When the band of the symmetric As-Cl stretch of Cl bonded to As (one mode per cell) at the reacting site after the step AsCl3(g) → AsCl2* + Cl* (at the two atoms of one dimer (bare Si and bare Si)) on otherwise Cl-covered Si(001)-2×1 (2.4 nm² cell) is calculated with r2SCAN+rVV10 (remark: the product may have lower forms), the mean internuclear distance r of the bonds taking part in the stretch is 2.182 Å and the Cartesian force constant of the bonded pair projected onto the bond axis is 12.3 eV/Å².
When the band of the O-H stretch of hydrogen-bonded OH bonded to Si (mixed with the C-H stretch of CH3 bonded to N; the 3rd highest in wavenumber of 3 such; one mode per cell) at the reacting site before the step O-H* + O-SiMe2(NMe2)* → (O)2SiMe2* + HNMe2 (earlier: SiMe2(NMe2)2 binds at O-H and loses NMe2 as HNMe2) on amorphous SiO2 surface carrying 4.1 × 10¹⁴ OH/cm² (cell area 1.5 nm²) is calculated with r2SCAN+rVV10 (remark: one small patch, and a learned potential made the glass), the mean internuclear distance r of the bonds taking part in the stretch is 1.000 Å, the Cartesian force constant of the bonded pair projected onto the bond axis is 32.5 eV/Å², the relative weight of the specified vibration in the band is 74 % and the hydrogen-bonded H···N separation is 1.74 Å.
We ran rev-vdW-DF2 on the band of the Zn-F stretch of F bonded to two Zn (mixed with the antisymmetric Zn-F stretch of F bonded to two Zn; antisymmetric Zn-F stretch of F bonded to three Zn; one mode per cell) on fluorinated wurtzite ZnO(10-10), with 11.9 F per nm² (cell area 1.3 nm²) and found that its mean internuclear distance r of the bonds taking part in the stretch is 1.958 Å.
When the band of the Si-N stretch of N bonded to two C, Hf and Si (mixed with the skeletal bend at N bonded to two C, Hf and Si; symmetric Si-C stretch of CH3 bonded to Si; one mode per cell) at the reacting site after the step O-H* + SiMe2(NMe2)2 → O-SiMe2(NMe2)* + HNMe2 on hydroxylated monoclinic HfO2(-111) with terminal and bridging OH densities of 2.3 and 2.3 nm⁻² respectively (cell area 1.3 nm²) is calculated with r2SCAN+rVV10 (remark: the product may have lower forms), the mean internuclear distance r of the bonds taking part in the stretch is 1.818 Å, the Cartesian force constant of the bonded pair projected onto the bond axis is 11.8 eV/Å² and the relative weight of the specified vibration in the band is 30 %.
We ran rev-vdW-DF2 on the band of the C-H stretch of CH3 bonded to Si (one mode per cell) at the reacting site after the step SiMe3(NMe2) → SiMe3* + NMe2* on pristine (0001) facet of alpha-Al2O3 (cell area 1.4 nm²) (remark: the product may have lower forms) and found that its mean internuclear distance r of the bonds taking part in the stretch is 1.101 Å.
When the band of the symmetric N-H stretch of NH2 bonded to Si (one mode per cell) at the reacting site before the step N-MoF5* + N2H4 → N-MoF4(NHNH2)* + HF (earlier: MoF6 binds at N-H and loses F as HF; one surface proton had also moved) on β-Si3N4(0001) with NH2 and NH coverages of 6.0 and 6.0 nm⁻² (cell area 1.5 nm²) is calculated with rev-vdW-DF2, the mean internuclear distance r of the bonds taking part in the stretch is 1.021 Å.
We ran PBEsol on the band of the symmetric C-H stretch of CH3 bonded to N (one mode per cell) at the reacting site after the step N-H* + Hf(NEtMe)4 → N-Hf(NEtMe)3* + HNEtMe on AlN(10-10), with one NH2 on each top Al and one H on each top N (0.9 nm² cell) (remark: the product may have lower forms) and found that its mean internuclear distance r of the bonds taking part in the stretch is 1.115 Å.